* (001) VCoAs surface (Pnma), d_slab = 3.4 Å: DFT-LDA mean density of states in a window of roughly ±0.2 eV centred on E_F 1.311 states/eV per atom, largest on-site spin moment 0.001 μB